Calculated properties

At the r²SCAN level, an O atom (bonded to 3 Ga; 3.41 Å from the defect) at interstitial H (charge -1; as H on metal; nearest metals Ga at 1.6 Å, Ga at 2.4 Å, Ga at 2.9 Å, Ga at 3.0 Å and Zn at 3.1 Å) in amorphous Ga-Zn oxide (Ga:Zn = 5:1) (remark: not checked against measurements; a learned potential made the glass; usually not the lowest form at this charge; without the cell's charged background, about 0.2 eV higher per unit of positive charge; with the core hole its sign may differ) shows a ΔEB(O 1s, initial state) with respect to the pristine-film O average of 0.25 eV and an O 1s binding energy shift in the initial-state approximation, relative to the same atom without the defect of -0.10 eV.
According to r2SCAN+rVV10, t-HfO2 (P42/nmc) (clamped to the polar phase's (011) plane at 0% biaxial strain, in its own lowest orientation) (remark: this method missed its lab check) has an energy above the polar Pca2_1 film of 85.0 meV per formula unit.
At the HSE06-D3(BJ)//r2SCAN+rVV10 level, the reaction Zn* + 2 Cl* + THF(g) → Zn vacancy + ZnCl2(THF)(g) at a top Zn atom (originally bonded to 4 Cl) on δ-ZnCl2(100) (1.82 nm² cell) (remark: not checked against measurements) shows an overall energy of reaction per atom etched of 1.83 eV.
At the r²SCAN level, an O atom (neighbours Ga at 1.87 Å (which has 3 O), Zn at 2.01 Å (4 O), In at 2.22 Å (5 O), Ga at 2.23 Å (5 O); 2.87 Å from the defect) at an O vacancy (charge +1; the missing O was bonded to 2 Ga and 1 Zn; nearest metals Ga at 1.7 Å, Zn at 2.0 Å, Ga at 2.3 Å, Zn at 3.0 Å and In at 3.1 Å) in amorphous In-Ga-Zn-O (In:Ga:Zn = 2:1:2) (remark: not checked against measurements; a learned potential made the glass; it may ionize in a larger cell; this form is never the stable one in HSE06) shows an isotropic component of the ¹⁷O hyperfine tensor of -75.9 MHz, a ¹⁷O hyperfine principal value (smallest in magnitude) of -67.2 MHz, a principal ¹⁷O hyperfine coupling constant of intermediate magnitude of -67.5 MHz and a ¹⁷O HFC tensor principal value of greatest magnitude of -93.1 MHz.